We ran DFT-PBEsol on the band of the bend of SiH bonded to B, two Si and Sn (2 modes per cell) at the reacting site after the step BH3(g) → BH2* + H* (at the two atoms of one dimer (bare Si and bare Sn)) on clean Si(001)-2×1 (2.4 nm² cell) (remark: the product may have lower forms) and found that its harmonic wavenumber (intensity-weighted mean) is 583 cm-1. We ran LAK on r²SCAN geometries on an O atom (bonded to 2 Ga and 2 Zn; 3.89 Å from the defect) at an O vacancy holding one H (charge +1; as H on metal; the missing O was bonded to 3 Ga; nearest metals Ga at 1.9 Å, Ga at 2.0 Å, Ga at 2.3 Å, Ga at 3.4 Å and Ga at 3.4 Å) in non-crystalline Ga-Zn oxide of metal composition Ga:Zn = 5:1 (remark: such values missed their lab check; a learned potential made the glass) and found that its quadrupole coupling C_Q of ¹⁷O is 2.45 MHz. When the gas-phase conversion of Zr(NH2)F3 to Zr(NH2)2F2 via protonolysis by NH3 with release of HF is calculated with CCSD(T)//ωB97X-D3(BJ) (remark: the same calculation in ωB97M-V missed its lab check on transition metals' reaction enthalpies), the reaction enthalpy at 298 K is 108.1 kJ/mol. When a single Fe adatom on Os(0001) is calculated with r²SCAN+rVV10 (remark: this method missed its lab check on metal adatoms), the adsorption energy from the free atom (negative if bound) is -4.672 eV. When an O atom (bonded to 3 In and 1 Ga; 2.87 Å from the defect) at an O vacancy (charge +2; the missing O was bonded to 3 In; nearest metals In at 2.2 Å, In at 2.5 Å, In at 3.1 Å, Ga at 3.5 Å and In at 3.5 Å) in In-Ga-Zn oxide (amorphous, 3:1:1 metal atomic ratio) is calculated with DFT-r2SCAN (remark: not checked against measurements; a learned potential made the glass; without the cell's charged background, about 0.2 eV higher per unit of positive charge; with the core hole its sign may differ), the initial-state O 1s binding-energy shift (relative to its element's mean in the defect-free film) is 0.68 eV and the initial-state O 1s binding-energy shift (relative to the same atom without the defect) is 0.43 eV. We ran HSE06 ΔSCF on r²SCAN geometries on a Ga atom (with a share of the trapped electrons; neighbours O at 1.91, 1.92 and 1.94 Å; nearest metal Ga at 2.51 Å; 1.6 Å from the defect) at an O vacancy (charge 0; the missing O was bonded to 2 Ga and 1 Zn; nearest metals Ga at 1.5 Å, Ga at 1.6 Å, Zn at 3.3 Å, Ga at 3.3 Å and Ga at 3.5 Å) in non-crystalline Ga-Zn oxide of metal composition Ga:Zn = 2:1 (remark: not checked against measurements; a learned potential made the glass) and found that its core-level Ga 2p binding-energy shift (relative to its element's mean in the defect-free film) is -0.40 eV. We ran binary-encounter-Bethe (BEB) theory on G0W0 levels//ωB97X-D3(BJ) on gaseous In(CF3)2 (name: bis(trifluoromethyl)indium) (remark: not checked against measurements) and found that its electron energy at the peak of the ionization cross section is 111 eV. When I on Se's site in Ge4Se3S in P-1 (an ordered alloy, on the 2i site with 3 Ge neighbours at a mean 2.57 Å) is calculated with DFT-HSE06 (remark: this method missed its lab check), the transition level above valence band (+1/-1) is 1.33 eV and the transition level below conduction band (+1/-1) is 0.14 eV. When the aqueous cleavage of the Si-Si bond of Si(NH2)3-SiH3 (a cluster model of silicon-rich nitride) by OH⁻ (3 extra explicit H2O, [etchant] = 1 M, associative pathway) is calculated with r²SCAN-D4/SMD//B3LYP-D4 (remark: this method missed its lab check), the Gibbs energy of the reactant complex relative to the separated reactants (25 °C) is 27.4 kJ/mol, the Gibbs energy of the first transition state relative to the separated reactants (Si-O forms, 25 °C) is 55.0 kJ/mol, the Gibbs energy of the first intermediate relative to the separated reactants (adduct, 25 °C) is 22.3 kJ/mol, the Gibbs energy of the second transition state relative to the separated reactants (Si-Si breaks, 25 °C) is 30.7 kJ/mol, the Gibbs energy of the second intermediate relative to the separated reactants (with the bond broken and a new group on the center, 25 °C) is -17.4 kJ/mol and the Gibbs energy of the third transition state relative to the separated reactants (H transfer, 25 °C) is -18.5 kJ/mol. We ran DFT-r2SCAN on HfC in Fm-3m (in tension along [110], other stresses relaxed) and found that its transverse strain (perpendicular to the load and to [001], at 15% tensile strain) is -2.0 %. We ran r²SCAN+rVV10 on the band of the rock of CH3 bonded to Si (mixed with the bend of OH bonded to two Al; the highest in wavenumber of 3 such; 2 modes per cell) at the reacting site before the step O-SiMe3* + Al2Me6 → O-Al2Me5* + SiMe4 (earlier: SiMe3(NMe2) binds at O-H and loses NMe2 as HNMe2) on surface-hydroxylated α-Al2O3(0001) with bridge-bonded OH at an areal density of 15.3 nm⁻² (1.4 nm² supercell) and found that its share of the named motion in the band is 57 %. When a defect pair of an O monovacancy and a substitutional P impurity at the Si site in HfSiO4 in I41/amd (charge 0, spin 1/2, about Cs symmetry, nucleus: Si with 4 O at 1.62 to 1.63 Å, 3.59 Å from the atom with the most spin) is calculated with DFT-HSE06 (remark: this charge is never the stable one), the net spin on the atom (in its Voronoi cell) is 0.009 electrons, the net s spin on the atom (in its PAW sphere) is 0.004 electrons, the net p spin on the atom (in its PAW sphere) is 0.002 electrons and the net d spin on the atom (in its PAW sphere) is 0.002 electrons. We ran r²SCAN+rVV10 on polar orthorhombic (Pca21) ZrO2 with Ca on 6.25% of the cation sites and Mo on 6.25% of the cation sites (zero stress, one Zr28Ca2Mo2O64 SQS supercell, coherent switching, oxygen moving across the cation planes, Pbcm pathway) (remark: this method missed its lab check; real films switch at far lower fields) and found that its intrinsic coercive field from the path's steepest slope (forward) is 13.4 MV/cm and its intrinsic coercive field from the path's steepest slope (backward) is 12.8 MV/cm. We ran PW6B95-D3(BJ)//ωB97X-D3(BJ) on the pre-reaction minimum on the gas-phase Al(N(CH3)2)3 + F → Al(CH3NCH2)(N(CH3)2)2 + HF abstraction pathway (multiplicity = 2) (remark: not checked against measurements) and found that its enthalpy at 298 K relative to the separated reactants is -433.5 kJ/mol. When an O vacancy close to the SiO2/Si0.25Ge0.75(001) interface, with unstrained Si0.25Ge0.75 (1.4 Å into the amorphous SiO2 from interface 1, total charge 0, reaction: Si-Si + H2 → Si-H + H-Si) is calculated with RPBE (remark: one path at one site in one model; the reactants have a lower arrangement; not checked against measurements), the forward barrier is 2.54 eV. We ran harmonic transition-state theory on rev-vdW-DF2 on the Langmuir–Hinshelwood step H2* + F* → HF* + H* on Al/Ru-terminated RuAl(110) (remark: this method missed its lab check on barriers; DFT didn't follow the whole path; the saddle is mainly another motion than the bond's breaking) and found that its log10 of the forward rate constant in s⁻¹ (200 °C, per site at unit coverages) is 1.6, its log10 of the forward rate constant in s⁻¹ (300 °C, per site at unit coverages) is 3.6, its log10 of the forward rate constant in s⁻¹ (400 °C, per site at unit coverages) is 5.0 and its log10 of the backward rate constant in s⁻¹ (300 °C, per site at unit coverages) is 9.9.